triclinic SnSi3As4S4 in P1 by rev-vdW-DF2 -> E_f -0.29 eV atom⁻¹
YCu2AlIn in I4mm, at 5 GPa by r2SCAN -> DOS within ~0.2 eV of E_F 0.484 states/eV per atom
VS2 in Pa-3 by HSE06+D3(BJ) -> largest on-site spin moment 2.566 μB
CsCl-type FeSi, uniaxially strained by -0.5% along [001] by HSE06 -> V/N 9.9 Å3/atom
orthorhombic Pb3SSeTe in Imm2 by BLYP -> direction-averaged hole mass m_h (harmonic mean) 0.161 m0
monoclinic In2SnBr4 in C2/m by PBEsol -> frequency of the lowest Γ-point optical mode (negative values denote imaginary frequencies) 29.11 cm-1
1T-NbS2, at a pressure of 1.5 GPa by rVV10 -> V/N 19.3 Å3/atom
Rb2AgCuTe2 in P-6m2 by PBEsol (remark: without LO-TO splitting) -> maximum zone-center phonon frequency (no LO-TO splitting) 175 cm-1
tetragonal AgCdPS4 in I-4 by r2SCAN -> electron effective mass 0.29 m0
hexagonal NaBeAs in P63/mmc by mBJ -> calculated minimum direct band gap 2.679 eV
PdHg2 in C2/m by PBEsol -> DOS within ~0.2 eV of E_F 0.343 states/eV per atom
hexagonal YPd2Tl3 in P6/mmm by HSE06 -> E_f -0.31 eV atom⁻¹
trigonal CdZn5Se2Te4 in P3m1, using the MgZn5Se2Te4 cell parameters by PBEsol (remark: doubtful: the gap is so narrow that the bands may be inverted) -> direction-averaged hole mass m_h (harmonic mean) 0.228 m0
orthorhombic La2OsRhSi4 in Amm2 by PBEsol -> E_f -0.87 eV atom⁻¹
monoclinic Al2Se3S2 in Cm, using the In2Se3S2 cell parameters by r2SCAN+D3(BJ) -> average nearest-neighbor distance ⟨d_NN⟩ 2.380 Å, ⟨d_NN⟩ (Al site, 4-fold coordination) 2.376 Å
hexagonal NbW3S4Se4 in P-6m2, ε_biax = -2% in the (0001) plane by r2SCAN+D3(BJ) -> DOS within ~0.4 eV of E_F 0.236 states/eV per atom, elastic strain energy 13.57 meV/atom, half-trace of the in-plane stress tensor (compression negative) -5.563 GPa
LaPd2GeSb in P4/nmm by MACE-MPA-0 (machine-learned potential) -> V/N 21.4 Å3/atom
trigonal Fe3Al2Sn in P-3m1 by LDA (remark: without LO-TO splitting) -> maximum zone-center phonon frequency (no LO-TO splitting) 341 cm-1
AuCd-type MoPt by r2SCAN -> E_f -0.35 eV atom⁻¹
rhombohedral Bi3Se4 in R-3m by rVV10 -> DOS within ~0.2 eV of E_F 0.430 states/eV per atom, second-order elastic constant C11 58.14 GPa, second-order elastic constant C12 49.83 GPa, second-order elastic constant C13 29.18 GPa, second-order elastic constant C33 40.95 GPa, second-order elastic constant C44 22.27 GPa
orthorhombic Ag3PSe4 in Pmn21, ε_biax = +0.8% in the (100) plane by PBEsol -> direction-averaged hole mass m_h (harmonic mean) 0.761 m0, elastic strain energy 0.721 meV/atom, half-trace of the in-plane stress tensor (compression negative) 0.649 GPa
CsCl-type CsBr in Pm-3m by GLLB-SC (remark: doubtful) -> direction-averaged hole mass m_h (harmonic mean) 1.438 m0
orthorhombic ordered AlP0.5As0.5 in Pmn21 by PBEsol -> E_f -0.50 eV atom⁻¹
orthorhombic GaBiO4 in Cmmm by LDA (VWN) -> calculated band gap 0.00 eV
orthorhombic Mn3Ga5 in Pmmm by SevenNet-l3i5 (machine-learned potential) -> B_0 68 GPa
Co2RuNi2Al5 in P4mm by SevenNet-l3i5 (machine-learned potential) -> V/N 12.3 Å3/atom
orthorhombic Sc3Ga2Al3P8 in Cmm2 by PBEsol0 -> calculated band gap 2.28 eV
tetragonal AgCdHgBSe4 in I-4, uniaxially strained by +2% along [100] by GW (G₀W₀@r2SCAN) -> calculated band gap 0.73 eV
cubic Zr3Pd in Pm-3n by HSE06 -> E_f -0.32 eV atom⁻¹
triclinic C16H8F6O6S2 in P-1, at a pressure of 1 GPa by DD-r2SCANH -> calculated band gap 4.01 eV
trigonal Ca3Sc2HfO9 in P-3m1 by r2SCAN -> V/N 13.6 Å3/atom
Bi2Te3, ultrathin sheet by PBEsol -> calculated band gap 1.04 eV